DFT results

| crystal | space group | functional | calculated smallest direct gap [eV] |
|---|---|---|---|
| lithium silver barium fluoride LiAgBaF$_6$ | I-4, tetragonal | HSE | 2.34 |